DFT results

| crystal | space group | method | longitudinal modulus, as AMSET was given it [GPa] |
|---|---|---|---|
| MgGa2SnN4 | I-42m | strained cells' stresses (r²SCAN+rVV10) | 277 |
| ordered InSb0.5P0.5 | #122 | strained cells' stresses (r²SCAN+rVV10) | 94 |
| ordered Mg0.5Cd0.5GeP2 | #82 | strained cells' stresses (r²SCAN) | 122 |
| Au4SiO4 | #86 | strained cells' stresses (r²SCAN) | 111 |
| ZnAs2 | #14 | strained cells' stresses (r²SCAN+rVV10) | 109 |
| ordered Hg0.25Cd0.75S | #215 | strained cells' stresses (r²SCAN+rVV10) | 83 |
| La2SrSe4 | #122 | strained cells' stresses (r²SCAN+rVV10) | 106 |
| ZnK2Te2 | #72 | strained cells' stresses (r²SCAN) | 31 |